Q: What does r2SCAN give for Cu at the Σ11 (113)[1-10] symmetric tilt grain boundary in bcc Mo (one solute atom per 0.99 nm²) (remark: not checked against measurements)?
A: The free-surface segregation energy from a substitutional site in bulk Mo (negative if bound) (solute at its most stable site on either fracture surface) is -1.51 eV.

Task: estimate the r2SCAN result for Cr at the Mo(110)/TaN(0001) coincidence interface with Ta-terminated WC-type TaN (solute coverage 1 atom per 1.05 nm², 15:14 coincidence cell, 0.4° rotation, TaN strained 1.4% and -0.7%) (remark: not checked against measurements; an idealized interface, with no sites tried inside the TaN; the host has moments that may be an artifact).
Answer: free-surface segregation energy from a substitutional site in bulk Mo (negative if bound) (solute on the Mo fracture surface) -0.37 eV

Task: estimate the r2SCAN result for Rh at the Mo(001)/TiN(001) coincidence interface (solute coverage 1 atom per 0.79 nm², 8:9 coincidence cell, 45° rotation, TiN strained -0.7% and -0.7%) (remark: not checked against measurements; an idealized interface, with no sites tried inside the TiN).
Answer: free-surface segregation energy from a substitutional site in bulk Mo (negative if bound) (solute on the TiN fracture surface) 1.38 eV

Task: estimate the r2SCAN result for Cu-segregated Mo(110)/3C-SiC(111) coincidence interface, Si-terminated (solute coverage 1 atom per 0.84 nm², 6:5 coincidence cell, 19.5° rotation, SiC strained 2.3% and 0.2%) (remark: not checked against measurements; an idealized interface, with no sites tried inside the SiC; includes a transfer of charge that parted faces wouldn't have).
Answer: free-surface segregation energy from a substitutional site in bulk Mo (negative if bound) (solute on the SiC fracture surface) -0.67 eV

Task: estimate the r2SCAN+rVV10 result for nickel at the coincidence interface joining Mo(110) to a graphene bilayer (solute coverage of one atom per 1.12 nm², surface unit cells matched 16:22, relative rotation 6.2°, -0.1% and -2.6% strain on graphene) (remark: not checked against measurements; an idealized interface, with no sites tried inside the graphene).
Answer: free-surface segregation energy from a substitutional site in bulk Mo (negative if bound) (solute on the Mo fracture surface) -0.85 eV